Q: What does DFT (PBE) give for CrB (chromium monoboride) in Pnma?
A: The elastic shear modulus is 175.2 GPa and the Young's modulus E is 440 GPa.

Task: estimate the DFT (r2SCAN) result for Pd2HgSn3 in R3m.
Answer: theoretical density 9.54 g cm⁻³, cohesion energy 3.37 eV/atom and N(EF) 0.339 per eV per atom

Task: estimate the DFT (r2SCAN) result for CrMnS2 in R3m (remark: the magnetic order is undecided).
Answer: net magnetization 0.4 μ_B/atom

Task: estimate the DFT (PBE) result for Li5Sn in P6/mmm.
Answer: theoretical density 2.34 g cm⁻³, cohesion energy 2.16 eV/atom and N(EF) 0.44 per eV per atom

Task: estimate the DFT (r2SCAN) result for ClLu3O4 in Cmcm.
Answer: calculated electronic band gap 4.2 eV

Q: What does DFT (PBE) give for LaSBr (lanthanum sulfide bromide) in P21/c?
A: The E_form is -2.2 eV/atom.

Q: What does r2SCAN+rVV10 give for RbK3Cl5 in C2/m?
A: The mean atomic volume is 35 Å3/atom.

Q: What does DFT (r2SCAN) give for WC-type vanadium nitride in P-6m2?
A: The net magnetization is 0.0 μ_B/atom.

Q: What does DFT (PBE) give for BaO3Os in R-3m?
A: The mean atomic volume is 14 Å3/atom.

Task: estimate the r2SCAN+U result for F5V2 in C2/c.
Answer: energy separation between spin-up and spin-down conduction band minima 1.56 eV

Q: What does r2SCAN+U+rVV10 give for CoCu2I4 in I-42m?
A: The largest atom-resolved magnetic moment is 2.54 μB, the magnetization is 0.00 T and the energy of the lowest non-ferromagnetic order relative to the ferromagnetic state is -4 meV per magnetic atom.

Task: estimate the r2SCAN+rVV10 result for Al2As4Cs2Si in P42/mcm.
Answer: E_form -0.6 eV/atom

Task: estimate the DFT (r2SCAN) result for NNpO in P4/nmm.
Answer: theoretical density 11.76 g cm⁻³, formation energy with respect to competing phases 110 meV per atom, cohesion energy 6.38 eV/atom and N(EF) 0.47 per eV per atom

Task: estimate the r2SCAN+rVV10 result for Th(PO2F2)(PO4) in P21/c.
Answer: mean atomic volume 14 Å3/atom

Q: What does r2SCAN+U give for InLiMo3O8 in P3m1?
A: The mean atomic volume is 11 Å3/atom.

Q: What does r2SCAN+rVV10 give for BCoFO2 in C2?
A: The mean atomic volume is 10 Å3/atom.